DFT results

We ran DFT-r2SCAN on a neutral In vacancy in La3IrIn3Sn2 (space group P31m) (27-atom cell) and found that its density of states within about 0.4 eV of the Fermi level is 0.403 states/eV per atom.